[Stillinger-Weber (force field)] tetragonal Cd2ZnS2Se (I-4m2, no. 119), +0.5% biaxial strain in the (001) plane: lowest zone-centre optic mode frequency (negative when imaginary) = 85.98 cm^-1
[DFT (PBE)] orthorhombic Mg3ZnO4 (Cmmm, no. 65): lowest zone-centre optic mode frequency (negative when imaginary) = 151.7 cm^-1, average ε∞ = 3.606
[PET-OMAD-S+D3(BJ) (machine-learned potential)] InGaSe2, ultrathin sheet: lowest zone-centre optic mode frequency (negative when imaginary) = 39.11 cm^-1
[PET-MAD-S 1.6 (machine-learned potential)] orthorhombic Sn2ZnF6 (Immm, no. 71): lowest zone-centre optic mode frequency (negative when imaginary) = -104.8 cm^-1
[PET-OMAD-S+D3(BJ) (machine-learned potential)] monoclinic As3Sb (Pm, no. 6), at 0.5 GPa: lowest zone-centre optic mode frequency (negative when imaginary) = 75.16 cm^-1
[DFT-LDA] cubic ZnO (F-43m, no. 216), +1.8% shear strain between [001] and [110]: lowest zone-centre optic mode frequency (negative when imaginary) = 401.0 cm^-1
[MACE-MPA-0 (machine-learned potential)] rhombohedral Fe2Co4InSi (R-3m, no. 166): lowest zone-centre optic mode frequency (negative when imaginary) = 124.7 cm^-1
[PET-OMAD-S+D3(BJ) (machine-learned potential)] trigonal BaMg2Bi2 (P-3m1, no. 164), +3% biaxial strain in the (0001) plane: lowest zone-centre optic mode frequency (negative when imaginary) = 52.20 cm^-1